Simulation summary

Q: What does rev-vdW-DF2 give for the reaction Ni(PF3)3* → Ni(PF3)2* + PF3* on Ni/Si-terminated NiSi(010) (axes b < a < c)?
A: The length of the breaking Ni-P bond in the transition state is 2.52 Å, the absolute value of the transition-state imaginary frequency, frozen slab is 52 cm⁻¹, the net QTAIM charge on the adsorbate in the transition state is -0.56 e and the ΔZPE‡ (forward) is -0.04 eV.

Q: What does DFT-LDA give for Er-doped antipolar orthorhombic Pbca ZrO2 with 6.25% Er on the cation sites and 1.56% charge-compensating O vacancies on the O sites (film constrained in plane to the (111) net of the polar phase, biaxially strained by 0%, own lowest-energy orientation, alloy modeled by one Zr30Er2O63 SQS) (remark: not checked against measurements)?
A: The smallest of the three pseudocubic lattice parameters is 5.007 Å, the length of the middle pseudocubic axis is 5.061 Å and the max(a_pc, b_pc, c_pc) is 5.216 Å.

Task: estimate the r²SCAN on HSE06 geometries result for N on O's site next to Y on Al's site in α-Al2O3 in R-3c (charge 0, spin 1/2, about C1 symmetry, nucleus: Al with 5 O at 1.83 to 1.99 Å and 1 N at 1.92 Å, 1.92 Å from the atom with the most spin) (remark: the isotropic part lacks core polarization).
Answer: ²⁷Al Fermi contact coupling A_iso -27.9 MHz and axial part b of the aluminum-27 hyperfine interaction (A∥ = A_iso + 2b) 1.14 MHz

Q: What does HSE give for Ga on Mg's site next to a vacancy of Mg in MgO in Fm-3m (charge +2, spin 3/2, about C2v symmetry, nucleus: Mg with 6 O at 2.03 to 2.20 Å, 4.78 Å from the atom with the most spin, mean of 2 alike)?
A: The ²⁵Mg quadrupolar coupling constant C_Q is 3.60 MHz, the asymmetry parameter η is 0.08, the net spin within the atom's Voronoi cell is 0.005 electrons, the atomic s spin population ρ_s (PAW sphere) is -0.002 electrons, the p-projected spin magnetization within the atom's PAW sphere is 0.001 electrons and the d-orbital spin population in the atom's PAW sphere is 0.002 electrons.

Task: estimate the G0W0@ωB97X-D3(BJ)//ωB97X-D3(BJ) result for gaseous IrS3 (name: iridium trisulfide) (remark: not checked against measurements; spin-contaminated).
Answer: vertical ionization energy from occupied level 7 (counted from the HOMO, degenerate levels as one) 11.8 eV, vertical ionization energy from occupied level 8 (counted from the HOMO, degenerate levels as one) 12.7 eV, vertical ionization energy from occupied level 9 (counted from the HOMO, degenerate levels as one) 12.9 eV, vertical ionization energy from occupied level 10 (counted from the HOMO, degenerate levels as one) 13.2 eV, vertical ionization energy from occupied level 11 (counted from the HOMO, degenerate levels as one) 13.5 eV and vertical ionization energy from occupied level 12 (counted from the HOMO, degenerate levels as one) 14.1 eV

Task: estimate the TASK result for an O vacancy near the interface of a-SiO2 on ML MoS2 (6.1 Å deep in the a-SiO2 layer measured from interface 1, bonded to 2 Si) (remark: one site in one model; the same calculation in HSE06 missed its lab check).
Answer: effective correlation energy U_eff at charge state +1 -0.58 eV

Q: What does r²SCAN give for an In atom (bonded to 5 O and 1 H; to 6 O without the defect; 1.97 Å from the defect) at an O vacancy holding one H (charge +1; as H on metal; the missing O was bonded to 1 In, 2 Ga and 1 Zn; nearest metals Ga at 1.8 Å, Zn at 1.8 Å, In at 2.2 Å, Ga at 2.9 Å and In at 3.7 Å) in amorphous In-Ga-Zn oxide (In:Ga:Zn = 2:1:1) (remark: such values missed their lab check, which had only other elements; a learned potential made the glass)?
A: The ¹¹⁵In NQCC (C_Q) is 224 MHz and the electric field gradient asymmetry parameter is 0.31.

Task: estimate the PBEsol ΔSCF on r²SCAN+rVV10 geometries result for an O atom (in C4H12NO3Si; bonded to 2 O; accepting an H bond from O) of the adsorbed product of the step O-SiH2(NHtBu)* + O3 → O-SiH(NHtBu)(OOOH)* (earlier: SiH2(NHtBu)2 binds at O-H and loses NHtBu as tBuNH2) on α-cristobalite SiO2(101) with 4.9 single silanols per nm² (coverage 0.61 per nm²) (remark: not checked against measurements; the product may have lower forms; less sure, as electrons probably drifted into a level that the hole pulls down).
Answer: ΔE_B(O 1s) vs. gaseous O3 (O bonded to 2 O) -6.17 eV

Q: What does GGA-PBEsol give for polar orthorhombic (Pca21) ZrO2 with Pr on 12.5% of the cation sites and compensating vacancies on 3.12% of the O sites (zero stress, one Zr28Pr4O62 special quasirandom structure (SQS)) (remark: the polar phase is strongly distorted)?
A: The mean static relative permittivity at constant strain is 31.9, the ε_11^S (static, a = long axis) is 24.5, the low-frequency dielectric constant along [010], clamped cell is 32.8 and the ε_c at fixed strain (static, polar axis) is 38.4.

Q: What does HSE give for near-interface V_Ga, fully strained (pseudomorphic) Al0.25Ga0.75N on GaN(0001) (6.1 Å from interface 2 into the Al0.25Ga0.75N facing the N-polar (000-1) face of GaN, bonded to 4 N) (remark: one site in one model; a metastable level; the defect moves or rebonds away from this site; includes a wider rearrangement of the stack; a broken-symmetry spin state; this method missed its lab check; includes rebonding)?
A: The optical (vertical) defect level for charge +2 → +1, referenced to the valence band edge of GaN is 2.69 eV, the E_relax after vertical transition (+2 → +1) is 2.13 eV and the ΔQ (+2/+1) is 11.0 amu^½ Å.

Task: estimate the GGA-PBEsol result for perovskite-phase SrZrO3 with 1 magnesium and 2 tantalum co-substituted for zirconium in every 8 formula units (lowest-energy configuration found, zero stress, space group P-1, pseudocubic axes with a ≤ b ≤ c) (remark: the same calculation in r2SCAN+rVV10 missed its lab check).
Answer: soft-mode frequency along the a axis 86 cm⁻¹, soft-mode frequency along the b axis 138 cm⁻¹, frequency of the soft mode polarized along c 136 cm⁻¹, relative weight of the soft mode in the phonon part of the permittivity (E ∥ a) 0.11, soft-mode fraction of the ionic dielectric tensor component ε_ion,bb 0.12 and fraction of the c-axis ionic permittivity due to the soft mode 0.17

Task: estimate the r²SCAN+rVV10 result for a Ti atom (in C6H18N3Ti; bonded to 3 N, and to 3 Ir of the surface) of the adsorbed product of the step Ti(NMe2)4 → Ti(NMe2)3* + NMe2* on bare Ir(111) slab (at a coverage of 0.98/nm²) (remark: the product may have lower forms).
Answer: smallest bond length d(Ti–N) 1.92 Å, longest Ti–N bond length 2.04 Å, d_min(Ti_ads–Ir_surf) 2.47 Å, max. Ti-Ir bond length (adsorbate-substrate) 2.72 Å and height relative to the topmost heavy atom of the surface before adsorption 2.2 Å

Q: What does RPBE give for Al_Ni at the NiSi2(111) (Si-terminated)/TiN(111) (Ti-terminated) coincidence interface (0.88 nm² of interface per solute atom, surface cell ratio 7:12, relative rotation 10.9°, residual TiN strain -2.8% / -2.8%) (remark: the same calculation in r2SCAN missed its lab check; an idealized interface, with no sites tried inside the TiN; the conductor would break within itself first)?
A: The effect of solute on work of separation, per solute atom, Rice-Wang (positive = cohesion-enhancing, negative = embrittling), NiSi2-side fracture surface carrying the solute is 0.41 eV.

Task: estimate the r²SCAN on HSE06 geometries result for Zn on Al's site next to Zr on Al's site in wurtzite AlN in P63mc (charge -1, spin 1/2, about Cs symmetry).
Answer: sum of Al atomic spin populations 0.14 electrons, sum of N atomic spin populations 0.22 electrons, sum of Zn atomic spin populations 0.02 electrons and sum of Zr atomic spin populations 0.62 electrons

Task: estimate the HISS result for defect complex of an oxygen vacancy and an added hydrogen atom near the a-ZrO2/a-SiO2 heterointerface (1.2 Å from interface 1 on the amorphous ZrO2 side) (remark: one site in one model; shallow levels aren't counted; the passivant doesn't stay bonded at the defect; includes a wider rearrangement of the stack; its depth differs with its charge).
Answer: q(E_F = E_VBM), a-ZrO2 3 e and stable charge state at the CBM of amorphous ZrO2 1 e

Q: What does r²SCAN molecular dynamics give for the recoil ejection of ZrF from the surface of fluorinated monoclinic ZrO2(-111) surface with 18.0 F atoms per nm² (ZrF given 15.45 eV along the outward surface normal as one unit, bound to the surface by 3 Zr-O and 4 Zr-F bonds, Zr 1.80 Å beneath the top atom, 1.33 nm² cell, T = 0 K, one MD run)?
A: The θ of ejected ZrF3 (from the normal, on clearing the surface) is 16 deg, the E_∥ of ZrF3 as it clears the surface is 0.29 eV, the KE_rot + KE_vib of ZrF3 as it clears the surface is 0.87 eV, the lattice kinetic energy as the departing ZrF3 clears the slab is 2.41 eV and the max. displacement in the slab as the ZrF3 group gets clear is 1.58 Å.